We ran r2SCAN on a (110) slab of KFe2Se3 (Cmcm) (6.9 Å film) (remark: doubtful) and found that its work function is 4.10 eV.
We ran r²SCAN+SOC on a (100) slab of Y3GaSi3 (Imm2) (9.7 Å film) and found that its density of states within about 0.2 eV of the Fermi level is 0.590 states/eV per atom.
We ran PBEsol on a N_O center (site 1 of 3) in strontium monoaluminate (Ama2) (3.12% N) and found that its net spin moment of the cell is 1 μB and its largest spin moment on one atom is 0.558 μB.
We ran r2SCAN on Cd3Zn2HgO6 (C2/m) and found that its volume is 12.3 Å³ per atom.
When Ti4V3C3N4 (R3m) is calculated with N12 (remark: doubtful: it includes the strain energy of another functional's geometry), the energy of formation is -1.00 eV per atom.
When a neutral Ca_Fe center in CaFeO2Cl (C2/m) (30-atom cell) is calculated with HSEsol (remark: not the ground state), the calculated gap between filled and empty levels is 0.689 eV, the net spin moment of the cell is 24 μB and the largest spin moment on one atom is 4.038 μB.
We ran r²SCAN+rVV10 on a Rh_Ir center (site 2 of 2) in Ti6Ir7Al16 (Fm-3m) (1 in 7) and found that its density of states within about 0.4 eV of the Fermi level is 0.512 states/eV per atom.
We ran MACE-MPA-0 (machine-learned potential) on Li3PS3O (Cm) and found that its bulk modulus is 37 GPa.
When Mg9Si5 (P63/m) is calculated with PBEsol+D3, the density of states within about 0.4 eV of the Fermi level is 0.128 states/eV per atom.
We ran SOGGA on the (10-10) surface of CaPt2 (P63/mmc) (9.3 Å film) (remark: doubtful: it includes the strain energy of another functional's geometry) and found that its surface energy is 1.50 J/m².
When a (100) slab of AuAg2 (Immm) (5.7 Å film) is calculated with PBEsol (remark: doubtful), the density of states within about 0.2 eV of the Fermi level is 0.368 states/eV per atom.
When an In_Ru center in CsCl-type ruthenium monoaluminide (1 in 16) is calculated with mBEEF, the density of states within about 0.4 eV of the Fermi level is 0.600 states/eV per atom.
We ran PBEsol on double perovskite LiLa2NbO6 and found that its volume is 12.7 Å³ per atom.
When a (100) slab of TaPd8 (I4/mmm) (8.2 Å film) is calculated with HSE06, the calculated band gap is 0.00 eV.
We ran r²SCAN+D3(BJ)-ATM on a (110) slab of NaLiZnSe2 (C2/m) (7.6 Å film) and found that its calculated band gap is 2.80 eV.
When ScZr2Au6 (C2/m) is calculated with HSE12s, the density of states within about 0.2 eV of the Fermi level is 0.309 states/eV per atom.
We ran HSE12s on ScPdIn2 (Cmcm) and found that its density of states within about 0.2 eV of the Fermi level is 0.333 states/eV per atom.
When a Te_I center in Cs2LiCrI6 (P-3m1) (1 in 18) is calculated with DD-r²SCANH, the calculated gap between filled and empty levels is 2.287 eV, the net spin moment of the cell is 10 μB and the largest spin moment on one atom is 3.360 μB.
We ran r2SCAN on the (11-20) surface of TlO3Cl (R3m) (6.0 Å film) and found that its mean distance to the nearest neighbour is 1.746 Å, its distance between the film's outermost nuclei is 4.949 Å and its shortest distance between two atoms is 1.477 Å.
When ScZrN2 (R-3m) is calculated with PBEsol, the bulk modulus is 240 GPa.
We ran r2SCAN on a neutral Pt_i center in BaIrPtO6 (P312) (27-atom cell, from the pure elements) and found that its defect formation energy is 0.09 eV.
When Sc2CuSe (P2_1/m) is calculated with PBEsol (remark: doubtful: it relaxed to a cell whose proportions differ from the given one's by over 8%), the density of states within about 0.4 eV of the Fermi level is 0.696 states/eV per atom.
When Pt4Pd3Al (Fmmm) is calculated with PBEsol, the volume is 14.6 Å³ per atom.
When AgGaS2 (Pmn21) is calculated with HSE06, the lattice constant a is 3.875 Å, the lattice constant b is 8.098 Å, the lattice constant c is 5.621 Å, the density is 4.550 g/cm³, the mean distance to the nearest neighbour is 2.295 Å and the shortest distance between two atoms is 2.159 Å. Measurements on AgGaS2 (chalcopyrite, I-42d) find a density of 4.72 g/cm³ (X-ray).
When Cs10AgAuO4Te2 (I4/mmm) is calculated with MS2 (remark: doubtful: it includes the strain energy of another functional's geometry), the energy of mixing from Cs5AgO2Te and Cs5AuO2Te in the P4/mmm structure is 0.189 meV/atom.
When a (001) film of BaIrAs2 (about 11 Å thick (on the ordered crystal's own axes), with Co for the outermost Ir) is calculated with HISS, the work function is 3.50 eV.
When a (10-10) slab of CaTaN2 (R-3m) (5.4 Å film) is calculated with HSE03+SOC, the calculated band gap is 0.00 eV.
We ran MS0 on a (100) slab of Hf3CSb (Cmcm) (5.2 Å film) and found that its work function is 3.58 eV.
When orthorhombic Pd2Sn is calculated with mBEEF (remark: doubtful: it includes the strain energy of another functional's geometry), the energy of formation is -0.62 eV per atom.
When a (010) slab of AgInSTe (Cc) (8.6 Å film) is calculated with PBEsol, the electron affinity is 4.35 eV.
When a neutral Pd vacancy (site 5 of 5) in WPd12Sn3 (P4/mmm) (32-atom cell, from the pure elements) is calculated with r2SCAN, the defect formation energy is 1.12 eV.
When a Ti_Mn center in Cu3Au-type MnNi3 (1 in 8) is calculated with PET-OMat-S (machine-learned potential), the substitution energy is -1.14 eV.